{"formula": "extra C atom at an interstitial site inside free-standing monolayer InSe", "xc": "r2SCAN+rVV10", "remark": "the same atoms are lower as another defect; not checked against measurements", "formation energy when neutral (from graphite) [eV]": 4.70}
{"formula": "Ti vacancy in a stack of monoclinic ZrO2(010) between TiN(001) electrodes with 5.5 more O per nm²", "case": "in the electrode's outer plane at interface 1, at a site bonded to 5 N + 1 O, 9.2×10¹³ per cm²", "xc": "DFT (r2SCAN)", "remark": "one site in one model; only its sign was checked against measurements", "Δφbn (positive if EWF rises) [eV]": -0.01}
{"formula": "amorphous ternary oxide containing indium and zinc in a mole ratio of 1 to 2", "case": "O atom (bonded to 2 In and 2 Zn; 3.03 Å from the defect) at an O vacancy (charge 0; the missing O was bonded to 2 In and 2 Zn; nearest metals Zn at 1.7 Å, In at 1.8 Å, In at 2.1 Å, Zn at 2.9 Å and Zn at 3.5 Å)", "xc": "HSE06 on r2SCAN geometries", "remark": "such values missed their lab check; a learned potential made the glass; it may ionize in a larger cell", "¹⁷O quadrupolar coupling constant C_Q [MHz]": 1.65}
{"formula": "InGaZnO4 (amorphous)", "case": "Ga atom (bonded to 4 O; 3.73 Å from the defect) at an O vacancy holding one H (charge -1; as H on metal; the missing O was bonded to 2 In, 1 Ga and 1 Zn; nearest metals Zn at 1.6 Å, Ga at 2.2 Å, In at 2.4 Å, Ga at 3.1 Å and In at 3.3 Å)", "xc": "HSE06 on r2SCAN geometries", "remark": "such values missed their lab check; a learned potential made the glass; metals trap two of the electrons, and in HSE06 such forms are almost never as stable as charge +1", "C_Q(⁷¹Ga) [MHz]": 22.0}
{"formula": "surface-bound Ni(CO) on silicon-terminated NiSi2(111)", "xc": "rev-vdW-DF2", "shortest interfacial Ni–Si bond, adsorbate Ni to surface Si [Å]": 2.33, "minimum Ni(ads)-Ni(surf) bond distance [Å]": 2.65, "d(Ni–C) in the adsorbate [Å]": 1.78, "d(C–O) in the adsorbate [Å]": 1.15}
{"formula": "MoS2 multilayer with 3 layers ordered AbA, BaB, AbA from bottom to top", "case": "sites lettered from the bottom, anions in capitals", "xc": "r2SCAN+rVV10", "remark": "not checked against measurements", "projected weight of the lowest-energy conduction band state on layer 2 from the bottom [%]": 100, "projected weight of the lowest-energy conduction band state on layer 3 from the bottom [%]": 0.00}
{"formula": "amorphous ternary oxide containing gallium and zinc in a mole ratio of 1 to 2", "case": "O atom (bonded to 4 Zn; 3.14 Å from the defect) at interstitial H (charge +1; as a hydroxyl; nearest metals Ga at 2.4 Å, Zn at 2.5 Å, Zn at 2.5 Å, Zn at 2.6 Å and Zn at 2.8 Å)", "xc": "HSE06 on r2SCAN geometries", "remark": "such values missed their lab check; a learned potential made the glass; includes a lasting rearrangement of the glass", "¹⁷O quadrupolar coupling constant C_Q [MHz]": -1.88}
{"formula": "C2H6 adsorbate on 4H-SiC(0001) with a complete Si–H termination layer", "case": "coverage 1.02 per nm², intact", "xc": "r2SCAN+rVV10", "nearest nonbonded approach of adsorbate H to surface H [Å]": 2.50, "largest change in C–H bond distance upon adsorption [Å]": 0.001, "maximum change in C–C bond length upon adsorption [Å]": 0.000}
{"formula": "Mo(PF3)6* on Mo(110)", "xc": "rev-vdW-DF2", "remark": "this method missed its lab check", "ΔE_ads (negative for stable adsorption) [eV]": -0.44, "formation energy relative to Mo(s), HF(g), PH3(g) and H2(g) [eV]": -11.90}
{"formula": "O vacancy near the SiO2/4H-SiC(1-100) interface", "case": "5.5 Å into the amorphous SiO2 from interface 2, at a site bonded to 2 Si", "xc": "hybrid DFT (HSE06)", "remark": "one site in one model; this method missed its lab check; includes rebonding", "offset ΔQ of the potential energy minima in the configuration coordinate diagram, +2/0 [amu^½ Å]": 9.8}
{"formula": "dissociative electron attachment to gas-phase TeH(SiH3) forming SiH3⁻ and TeH", "xc": "CCSD(T)//ωB97X-D3(BJ)", "remark": "not checked against measurements", "thermodynamic threshold energy at 0 K [eV]": 1.21}
{"formula": "monoclinic HfO2", "sg": "P21/c", "case": "Mn on Hf's site, charge -1, spin 2, about C1 symmetry, nucleus: Hf with 7 O at 2.04 to 2.25 Å, 3.1 Å from the atom with the most spin", "xc": "PBEsol on HSE06 geometries", "spin density integrated over the atom's Voronoi cell [electrons]": 0.006}